Computed values

[transition-state theory on optB88-vdW//r2SCAN+rVV10] pristine Cu(111), reaction Ru(tmm)(CO)3 → Ru(tmm)(CO)2* + CO* (Ru(tmm)(CO)3 = tricarbonyl(trimethylenemethane)ruthenium) at a full inhibitor layer of hexanethiol (bound by HexSH → C6H13S* + ½ H2; 6.1 per nm²), less one molecule per cell,, 1.48 nm² surface unit cell, gas-phase pressure of 10 Pa (remark: not checked against measurements; an unconfirmed saddle; the inhibitors move aside, over an unknown barrier; with estimated vibrations): log10 of the rate constant of the reaction from the adsorbed state in s⁻¹ (250 °C) = -16.6
[PBE0-D3(BJ)//ωB97X-D3(BJ)] gas-phase dissociative electron attachment e⁻ + nHexNH2 → NH2CH2CH2CH2CH2 + C2H5⁻, parent molecule: hexylamine (remark: not checked against measurements): thermochemical threshold energy at 0 K = 3.98 eV
[r2SCAN] Ti substituting for Sc at the Σ5 (210)[001] symmetric tilt grain boundary in L12 Al3Sc, one solute atom per 1.12 nm² (remark: not checked against measurements): segregation energy from a substitutional site in bulk Al3Sc (negative if bound) (most stable site) = -0.05 eV
[PBEsol] Zn/Zr co-substituted wurtzite GaN with cation-site fractions of 4.17% Zn and 4.17% Zr, zero pressure, one Ga₄₄Zn₂Zr₂N₄₈ SQS, single-domain state (remark: not checked against measurements): piezoelectric constant e33 = 0.87 C/m², piezoelectric constant e31 = -0.44 C/m², piezoelectric constant e15 = -0.29 C/m², piezoelectric constant e31,f of a clamped film = -0.69 C/m²
[harmonic transition-state theory on r2SCAN+rVV10//rev-vdW-DF2] H₂O(ad) + O(ad) → 2 OH(ad) on RuAl(100) (Al termination) (remark: the same calculation in rev-vdW-DF2 missed its lab check on barriers; no saddle, as the path falls straight to the products): log10 of the forward rate constant in s⁻¹ (200 °C, per site at unit coverages) = 13.0, log10 of the forward rate constant in s⁻¹ (300 °C, per site at unit coverages) = 13.1, log10 of the forward rate constant in s⁻¹ (400 °C, per site at unit coverages) = 13.1, log10 of the backward rate constant in s⁻¹ (300 °C, per site at unit coverages) = 4.7
[RPBE ΔSCF on r2SCAN+rVV10 geometries] clean NiSi(010) surface (indexed in Pnma with b as the shortest axis), surface Si atom (bonded to 4 Ni and Si, and to C of the adsorbate; 0.2 Å above the adsorbate-free surface's top heavy atom) beside reacted ZnMe2 (split into CH3Zn (on Ni and Si) and CH3 (on Si)), surface coverage 0.89 nm⁻² (remark: its lab check passed, but had no case like this; the thin slab distorts; the surface is metastable, as it has a lower form; other products may be lower): core-level Si 2p3/2 binding energy (from the Fermi level, calibrated to one measured line) = 99.45 eV, core-level Si 2p3/2 binding-energy shift (relative to the substrate's own line) = -0.22 eV
[r2SCAN] amorphous In-Ga-Zn-O (In:Ga:Zn = 4:2:3), Zn atom (bonded to 4 O; 3.64 Å from the defect) at an O vacancy holding one H (charge -1; as H on metal; the missing O was bonded to 1 In, 1 Ga and 2 Zn; nearest metals In at 1.4 Å, In at 2.1 Å, In at 2.1 Å, Zn at 3.0 Å and Ga at 3.4 Å) (remark: such values missed their lab check; a learned potential made the glass; metals trap two of the electrons, and in HSE06 such forms are almost never as stable as charge +1; the sign means little, as η is near 1): quadrupole coupling C_Q of ⁶⁷Zn = 23.2 MHz, field-gradient asymmetry η = 0.95
[LDA] rutile TiO₂ supercell (8 formula units) containing 1 oxygen vacancy and 2 Al substituting for Ti, most stable candidate in the search, (101) layer of P1 symmetry locked in plane to the IrO₂ lattice, rutile prototype axes (remark: the same calculation in PBEsol on the r2SCAN+rVV10 structure missed its lab check): optical permittivity along a = 5.72, optical permittivity along b = 5.58, optical permittivity along c = 6.56
[ωB97M(2)//PBE0-D3(BJ)] gas-phase reaction SiH3(tBu) → SiH4 + Me2C=CH2 (remark: not checked against measurements): reaction enthalpy at 298 K = 100.5 kJ/mol
[HSE06 ΔSCF on r2SCAN+rVV10 geometries] H–Si(100)(2×1) with one Si–H bond per dimer atom, N atom (in FN; bonded to F, and to 2 Si of the surface) of reacted NF3 (split into FN (on Si) and 2 × F (on Si)), surface coverage 0.85 nm⁻² (remark: not checked against measurements; other products may be lower; less sure, as electrons probably drifted into a level that the hole pulls down): core-level N 1s binding-energy shift (relative to N bonded to 3 F in gaseous NF3) = -10.48 eV
[ωB97M-V//ωB97X-D3(BJ)] gaseous TeMe, name: methyltellurium: Te 5p share of the extra electron's orbital in the relaxed anion = 97 %, root-mean-square radius of the extra electron's orbital in the relaxed anion = 1.8 Å
[r2SCAN+rVV10//rev-vdW-DF2] WC-type RuC (remark: not checked against measurements; has imaginary modes): formation energy = 0.60 eV/atom
[scalar-relativistic MP2] In–Pt pair (neutral atoms, isolated), lowest-lying state found, measured from the free-atom dissociation limit (remark: not checked against measurements; lacks spin-orbit coupling, which matters here): interaction energy (1.1 Å apart) = 196.3 eV, interaction energy (1.2 Å apart) = 126.5 eV, interaction energy (1.3 Å apart) = 81.60 eV, interaction energy (1.4 Å apart) = 51.43 eV, interaction energy (1.5 Å apart) = 31.49 eV, interaction energy (1.6 Å apart) = 18.47 eV
[r2SCAN+rVV10] polar orthorhombic (Pca21) HfO2 with Tb on 12.5% of the cation sites and compensating vacancies on 3.12% of the O sites, stress-free, one quasi-random Hf28Tb4O62 cell: mean Born effective charge of Tb = 3.98 e, mean Born effective charge of Hf = 5.14 e, mean Born effective charge of O = -2.58 e
[PBEsol] polar o-phase of Hf₀.₅Zr₀.₅O₂ (Pca2₁), Hf₁₆Zr₁₆O₆₄ SQS (one configuration), (001) film strained biaxially by -3%, collective polarization reversal, anions crossing the cation planes, Pbcm-mediated (remark: the same calculation in r2SCAN+rVV10 missed its lab check; real films switch at far lower fields): intrinsic coercive field from the path's steepest slope (forward) = 19.2 MV/cm, intrinsic coercive field from the path's steepest slope (backward) = 19.2 MV/cm
[rev-vdW-DF2] MoOCl₄ on Ir(111) with one fcc-hollow O per four surface Ir atoms in a (2×2) arrangement, coverage 0.98 per nm², reacted: split into MoOCl3 (on Ir and O) and Cl (on Ir), 1 Mo-Cl bond opened (remark: not checked against measurements; other products may be lower): reactive adsorption energy from the gas (negative if exothermic) = -2.72 eV
[ωB97M-V/SMD//B3LYP-D4] first transition state of Zr-O bond breaking in the aqueous etching of ZrO₂ by H₃PO₄ (modeled with the ZrF₃-OZr(OH)₃ cluster), 3 further explicit waters, etchant at 1 mol/L, a path on which the metal first binds the new group; at this point: Zr-O forms: Zr-O Wiberg bond order (bond to the leaving group) = 0.97, intrinsic atomic orbital charge on the central Zr = 1.89 e, intrinsic atomic orbital charge on the leaving O = -0.79 e, Zr-O Wiberg bond order (forming bond) = 0.08
[BEEF-vdW on rescaled rev-vdW-DF2 geometries] outward migration of carbon at Rh(100), 1.7 at./nm² of C, subsurface-to-surface migration between the most stable sites, starting depth up to 2.15 Å: overall barrier (without zero-point energy) = 0.53 eV
[transition-state theory on r2SCAN+rVV10] hydroxylated (101) surface of α-cristobalite SiO₂, 4.9 OH nm⁻², all single silanols, reaction O-MoCl4* + H2O + H2O → O-MoCl3(OH)* + HCl + H2O (co-reactant's ligand exchange; following O-H* + MoCl5 → O-MoCl4* + HCl; the grafted Mo is bonded to one O of the surface), lateral cell area of 1.63 nm² (remark: this method missed its lab check on barriers; the products lie above the transition state; the saddle may be that of another motion): log10 of the rate constant of crossing the barrier in s⁻¹ (from an intermediate, 100 °C) = 2.8, log10 of the rate constant of crossing the barrier in s⁻¹ (from an intermediate, 200 °C) = 5.3, log10 of the rate constant of crossing the barrier in s⁻¹ (from an intermediate, 300 °C) = 6.9, log10 of the rate constant of crossing the barrier in s⁻¹ (from an intermediate, 400 °C) = 8.1
[RPBE//rev-vdW-DF2] AlH₂F(ads) → AlH₂(ads) + F(ads) on Al-terminated γ-TiAl(110) (remark: a bond is so stretched that an adsorbate may be little more than its pieces): activation barrier from the adsorbed reactant = 0.54 eV
[rev-vdW-DF2 with spin-orbit coupling] 3-layer WS₂ slab with the stacking sequence AbA-CaC-AbA, notation starts at the bottom, capitals mark anions, charge added by symmetric dual gating, carriers thermalized at 300 K, structure kept fixed (remark: not checked against measurements): share of the carriers on layer 1 from the bottom with 3×10¹³ holes per cm² = 0.26, share of the carriers on layer 2 from the bottom with 3×10¹³ holes per cm² = 0.49, share of the carriers on layer 3 from the bottom with 3×10¹³ holes per cm² = 0.26, share of the carriers on layer 1 from the bottom with 1×10¹³ holes per cm² = 0.23, share of the carriers on layer 2 from the bottom with 1×10¹³ holes per cm² = 0.53, share of the carriers on layer 3 from the bottom with 1×10¹³ holes per cm² = 0.23
[r2SCAN+rVV10] a-SiCN:H with 39 at.% H (modeled as Si₃₆N₂₂C₂₈H₅₄), one Xe atom, at rest in the deepest energy well of a single cell, centered 2.79 Å from the closest atom of the undisturbed matrix, with a closest contact of 2.84 Å between Xe and H (remark: the glass is a bond-switching model): harmonic wavenumber of the guest with the glass held still (highest mode) = 60 cm-1, harmonic wavenumber of the guest with the glass held still (2nd highest mode) = 20 cm-1, harmonic wavenumber of the guest with the glass held still (3rd highest mode) = 10 cm-1
[CCSD(T)//ωB97X-D3(BJ)] the gas-phase dissociative electron attachment e⁻ + WSF4 → WF4 + S⁻ (remark: not checked against measurements): thermochemical threshold energy at 0 K = 2.83 eV
[optB88-vdW//r2SCAN+rVV10] bare TiN(100), reaction Ru(C6H6)(chd) → Ru(chd)* + C6H6* (and then C6H6 leaves to the gas; Ru(C6H6)(chd) = (benzene)(1,3-cyclohexadiene)ruthenium), 1.16 nm² cell (remark: not checked against measurements): reaction energy (from the separated reactants to the adsorbed products) = -1.92 eV, reaction energy (from the separated reactants to the separated products) = -1.03 eV, desorption energy of the gaseous product = 0.89 eV